[DFT-r2SCAN] KMgNiO6I [P312], (11-20)-oriented surface, 5.2 Å thick: mean distance to the nearest neighbour = 1.956 Å, distance between the film's outermost nuclei = 3.778 Å, shortest distance between two atoms = 1.752 Å
[DFT-PBE] TaNbO5 [P2_1/m], (010)-oriented surface, 9.6 Å thick: ionization energy = 6.13 eV
[DFT-PBE] CoNiGeSi [Pmn2_1], (010)-oriented surface, 5.3 Å thick: density of states within about 0.2 eV of the Fermi level = 1.059 states/eV per atom
[DFT-PBEsol] MgZnO2 [C2/m], Cl(O) center (next to 3 Mg and 3 Zn), 1 in every 16 substituted: substitution energy = 4.84 eV